Crystal & System & Theory & Remark & Decadic logarithm of the reactive sticking coefficient at 300 °C in the absence of blocking by the layer \\
\hline
the reaction Ru(CO)5* → Ru(CO)4* + CO* on Ru(0001) precovered with 3.8 CO per nm² & 1.59 nm² cell & harmonic transition-state theory on optB88-vdW//rev-vdW-DF2 & the same calculation in rev-vdW-DF2 missed its lab check on clean surfaces' barriers; the saddle is mainly another motion than the bond's breaking; may be too fast, as any rise to the separated fragments isn't counted & 0.0 \\
the reaction BH3* → BH2* + H* on Ir(111) precovered with 1.9 hfac per nm² & 1.61 nm² cell, hfac: hexafluoroacetylacetonate & harmonic transition-state theory on rev-vdW-DF2 & this method missed its lab check on clean surfaces' barriers; any barrier to entering the layer is left out; no saddle was found on the path & 0.0 \\
RhCl(PF3)2(ads) → RhCl(PF3)(ads) + PF3(ads) on Cl-covered Rh(211), initial Cl coverage 5.6 atoms nm⁻² & periodic surface cell of 1.78 square nanometres & harmonic transition-state theory on RPBE//rev-vdW-DF2 & may be too fast, as any rise to the separated fragments isn't counted & -5.2 \\
reaction Mo(CH2CHCH2)Cp(CO)2* → Mo(CH2CHCH2)Cp(CO)* + CO* on Mo(321) precovered with 1.8 (Cp) per nm² & periodic surface cell of 1.67 square nanometres & harmonic transition-state theory on RPBE//rev-vdW-DF2 & may be too fast, as any rise to the separated fragments isn't counted & 0.0 \\